Simulation summary

compound, symmetry, method, result
ZrCoNiSn, "F-43m, No. 216", r2SCAN, N(E_F) with SOC 0.41 per eV per atom
C₄H₁₀Cl₂N₆O₄Zn, "P2₁/c, No. 14", HSE06, calculated E_g^dir 6.27 eV; bandgap calculated with spin–orbit coupling (SOC) 6.11 eV
Ba₅Sr₂Ca₅, "C2/m, No. 12", r2SCAN, density of states at the Fermi energy 0.93 per eV per atom
FrTl5Cl6, C2/m, r²SCAN+rVV10, ΔE_hull 46 meV/atom; calculated density 5.97 g/cm^3; E_form (SOC) -1.271 eV/atom